| crystal | space group | theory | remark | net magnetization [Bohr magnetons per atom] |
|---|---|---|---|---|
| InRhCoZr5 | P4/mmm, No. 123 | DFT-r2SCAN | the magnetic order is undecided | 0.00 |
| Al31MnO47F | P1, No. 1 | DFT-r2SCAN | the magnetic order is undecided | 0.06 |
| RuZrTe | P4/nmm, No. 129 | DFT-r2SCAN | the magnetic order is undecided | 0.25 |
| gallium monosulfide | R3m, No. 160 | rev-vdW-DF2 | - | 0.00 |
| Zn2LiF5 | Cmcm, No. 63 | DFT-r2SCAN | - | 0.00 |
| GaZn3NaSe5 | P2_12_12_1, No. 19 | DFT-r2SCAN | - | 0.00 |
| Nb4CN3 | P-6m2, No. 187 | DFT-r2SCAN | - | 0.00 |
| BiIn27As26 | F-43m, No. 216 | HSEsol | - | 0.00 |
| CuSr4AsS3 | P6_3/mmc, No. 194 | DFT-r2SCAN | - | 0.00 |
| Ba2NdFeO6 | Fm-3m | r2SCAN+U | 4f moments left out | 0.00 |
| AlMn4V3 | Pmmm, No. 47 | DFT-r2SCAN | - | 0.51 |
| Al7O10 | C2/m, No. 12 | DFT-r2SCAN | - | 0.00 |